Relaxed structures from a DFT study of the aqueous cleavage of the Al-N bond of Al(NH2)2(NH3)-NHAl(NH2)2(NH3) (a cluster model of AlN) by acid hydrolysis with H3O⁺; 3 further explicit waters, hydrolysis

They can include metastable forms and fragments. Learned potentials proposed many of the starting structures.

The products' complex (2 Al, 24 H, 7 N and 4 O atoms, charge +1, singlet), relaxed in B3LYP-D4 in a continuum of water:
37
pbc="F F F"
N 0.429 -0.564 -1.453
Al -1.338 -1.347 -0.741
N -3.308 -1.87 -0.237
N -2.175 -0.894 -2.612
N -1.836 0.557 -0.113
Al 1.87 1.437 1.326
N 0.528 0.453 2.521
N 3.223 2.456 0.057
N 2.534 -0.174 0.688
O -0.995 -3.02 -1.431
O -0.74 -1.636 0.976
O 0.472 2.214 0.489
O 2.511 2.29 2.775
H 1.162 -0.464 -0.715
H 0.821 -1.179 -2.17
H -3.375 -2.057 0.767
H -3.588 -2.735 -0.706
H -2.943 -0.216 -2.599
H -1.501 -0.539 -3.295
H -2.559 -1.75 -3.022
H -2.43 1.095 -0.748
H 0.033 -0.299 1.999
H -0.186 1.077 2.904
H 3.12 3.474 0.082
H 3.112 2.181 -0.923
H 3.435 -0.239 0.216
H 2.395 -1.043 1.202
H -4.034 -1.18 -0.449
H 0.345 0.359 -1.887
H 0.98 0.009 3.324
H 0.666 2.796 -0.256
H 4.199 2.261 0.299
H -0.473 -3.593 -0.857
H -2.348 0.511 0.772
H -0.227 -2.445 1.101
H 3.225 2.925 2.639
H -1.004 1.15 0.077

The reactants' complex (2 Al, 24 H, 7 N and 4 O atoms, charge +1, singlet), relaxed in B3LYP-D4 in a continuum of water:
37
pbc="F F F"
N -1.404 1.956 3.022
Al -0.204 1.142 1.483
N -1.995 0.538 0.653
N -0.567 2.911 0.353
N 0.908 0.492 -0.056
Al 0.53 -0.898 -1.457
N -0.309 -2.118 -0.008
N 0.233 -2.595 -2.721
N 2.377 -1.806 -0.949
O -0.162 -0.492 2.378
O 1.209 1.965 2.367
O -1.171 -0.305 -1.91
O 1.452 -0.024 -2.808
H -1.888 2.834 2.818
H -2.125 1.299 3.333
H -2.402 -0.254 1.155
H -1.829 0.231 -0.328
H 0.283 3.48 0.321
H -1.302 3.527 0.711
H -0.816 2.713 -0.62
H 1.22 1.3 -0.602
H -1.301 -2.292 -0.189
H 0.124 -3.039 0.087
H 0.673 -2.448 -3.632
H 0.579 -3.495 -2.378
H 3.133 -1.135 -1.113
H 2.46 -2.093 0.03
H 2.614 -2.631 -1.506
H -0.814 2.14 3.836
H -0.25 -1.656 0.921
H -1.155 0.492 -2.455
H -0.765 -2.722 -2.904
H 0.673 -0.626 2.845
H 1.766 0.203 0.421
H -2.72 1.258 0.625
H 0.912 0.166 -3.585
H 2.031 1.983 1.862

The reactants' complex (2 Al, 24 H, 7 N and 4 O atoms, charge +1, singlet), relaxed in B3LYP-D4 in a continuum of water:
37
pbc="F F F"
N -1.392 1.839 3.037
Al -0.207 1.116 1.443
N -2.004 0.541 0.604
N -0.604 2.955 0.432
N 0.842 0.548 -0.176
Al 0.497 -0.922 -1.504
N -0.388 -2.123 -0.076
N 0.247 -2.586 -2.784
N 2.302 -1.841 -0.822
O -0.13 -0.543 2.281
O 1.227 1.901 2.323
O -1.201 -0.328 -1.98
O 1.424 -0.134 -2.906
H -1.936 2.69 2.872
H -2.058 1.132 3.357
H -2.417 -0.259 1.087
H -1.847 0.253 -0.385
H 0.256 3.506 0.37
H -1.292 3.565 0.881
H -0.929 2.829 -0.531
H 0.964 1.373 -0.77
H -1.386 -2.258 -0.251
H 0.012 -3.061 0.005
H 0.46 -2.308 -3.745
H 0.817 -3.416 -2.596
H 3.104 -1.264 -1.091
H 2.354 -1.94 0.196
H 2.491 -2.772 -1.203
H -0.786 2.042 3.836
H -0.301 -1.672 0.858
H -1.163 0.4 -2.613
H -0.725 -2.903 -2.787
H 0.718 -0.683 2.722
H 1.784 0.406 0.2
H -2.725 1.267 0.595
H 1.985 0.607 -2.648
H 2.006 2.041 1.771
